DFT results

Task: estimate the GGA-PBEsol result for In6Cd6ZnMg3 (space group P1) (remark: doubtful: the cell and its end members may not have kept one structure).
Answer: energy of mixing from Mg2Cd3In3 and Zn2Cd3In3 in the Cm structure 4.094 meV/atom

Task: estimate the GGA-PBEsol result for MgZnCd3In3 (space group P1) (remark: doubtful: the cell and its end members may not have kept one structure).
Answer: energy of mixing from Mg2Cd3In3 and Zn2Cd3In3 in the Cm structure 7.949 meV/atom